LiPd₂Sb (Fm-3m, cubic), element: Sb by PBEsol, harmonic -> lowest optical phonon at Γ (negative if imaginary) by PBEsol 108 cm⁻¹, highest phonon at Γ without the LO shift by PBEsol 343 cm⁻¹, lowest phonon among the waves that double the cell (negative if imaginary) by PBEsol 42 cm⁻¹, most imaginary phonon (negative, or 0 if there is none) by PBEsol 0 cm⁻¹, top of the phonon spectrum by PBEsol 347 cm⁻¹, mean phonon frequency by PBEsol 165 cm⁻¹
rock-salt praseodymium monophosphide by a constant relaxation time in r2SCAN with spin-orbit coupling -> Seebeck coefficient without doping at 300 K -4 μV/K, Seebeck coefficient with 10²⁰ electrons per cm³ at 300 K from the bands alone -8 μV/K, Seebeck coefficient with 10²⁰ holes per cm³ at 300 K from the bands alone -1 μV/K
LiTi₃P₄ (R-3m, rhombohedral) by PBEsol -> phonon-limited resistivity at 300 K along the best direction 56.79 μΩ cm, ratio of the highest to the lowest resistivity by direction 4.82, phonon-limited resistivity at 77 K by Ziman's formula 8.09 μΩ cm, rise of the phonon-limited resistivity with temperature at 300 K 0.40 % per K, Drude lifetime of the electrons at 300 K 8.9 fs, plasma energy in PBEsol 2.66 eV
BaNb₂Si₃O₁₂ (P2₁3, cubic) by a learned potential, harmonic, on a structure that the potential relaxed and DFT didn't -> lowest optical phonon at Γ (negative if imaginary) by a learned potential -4 cm⁻¹, highest phonon at Γ without the LO shift by a learned potential 1169 cm⁻¹, lowest phonon among the waves that double the cell (negative if imaginary) by a learned potential -28 cm⁻¹, most imaginary phonon (negative, or 0 if there is none) by a learned potential -28 cm⁻¹, top of the phonon spectrum by a learned potential 1172 cm⁻¹
Nb₃Os (Fm-3m, cubic) by PBEsol -> phonon-limited resistivity at 300 K along the best direction 6.53 μΩ cm, ratio of the highest to the lowest resistivity by direction 1.00, phonon-limited resistivity at 77 K by Ziman's formula 0.76 μΩ cm, rise of the phonon-limited resistivity with temperature at 300 K 0.38 % per K, Drude lifetime of the electrons at 300 K 18.1 fs, plasma energy in PBEsol 6.43 eV
CsKSnClF₃ (P2₁/m, monoclinic) by HSE06 -> calculated least direct gap 4.77 eV
Mo7Mn (Im-3m), transition: Curie by PBE linear response, mean field -> mean-field Curie temperature by linear response 432 K
MgSc2O4 (Imma) by HSE06 -> calculated least direct gap 6.15 eV